Simulation summary

| Crystal | Space group | Case | Functional | Result | experiment |
|---|---|---|---|---|---|
| NaLaSe2 | R-3m | - | r²SCAN+rVV10 | volume 28.0 Å³/atom | - |
| Al5CuTe4S4 | P1 | - | r²SCAN+rVV10 | density 3.96 g/cm³; energy above competing phases 76 meV/atom; cohesive energy 3.99 eV/atom | - |
| Mo3ZrN6 | P63/mcm | - | r2SCAN meta-GGA | volume 11.8 Å³/atom | - |
| (4 0 -1) Pd16B3 surface | C2/c | - | r2SCAN meta-GGA | surface energy 1.62 J/m2 | - |
| LiB2C2 | R-3m | - | r²SCAN+D4 | energy of formation -0.03 eV/atom | - |
| Nb5S2 | I4/mmm | - | r²SCAN+D4 | net moment 0.00 μB/atom | - |
| V6TcRu | I4/mmm | (104) surface | r2SCAN meta-GGA | surface energy 3.30 J/m2 | - |
| FeNi2Te | Cmcm | - | r2SCAN meta-GGA | shear modulus 24 GPa; Young's modulus 65 GPa | - |
| Zn4S3Cl2 | Cmc21 | - | r²SCAN+rVV10 | net moment 0.00 μB/atom | - |
| Cs2C12Te3 | P2/m | - | r²SCAN+rVV10 | volume 21.3 Å³/atom | - |
| (1 1 0) Zn4CdO5 surface | Pna21 | - | r2SCAN meta-GGA | surface energy 1.07 J/m2 | - |
| Sn2MgO5 | Cmcm | - | r2SCAN meta-GGA | calculated band gap 2.61 eV | - |
| spinel Mg2SiO4 | - | - | r2SCAN meta-GGA | density 3.58 g/cm³; energy above competing phases 53 meV/atom; cohesive energy 5.80 eV/atom | density 3.548 g/cm³ (γ-spinel) |
| TaGd3O4N2 | Cmc21 | - | HSE06 hybrid DFT | volume 14.7 Å³/atom | - |
| NbTiGdO6 | P21/c | - | r2SCAN meta-GGA | shear modulus 65 GPa; Young's modulus 167 GPa | - |
| Cu7Pt19Pd6 | R32 | - | r2SCAN meta-GGA | volume 14.5 Å³/atom | - |